Simulation summary

When ZnCd4S3Se2 (Immm) is calculated with r²SCAN, the average distance d_avg from Zn to the 6 nearest atoms is 2.639 Å.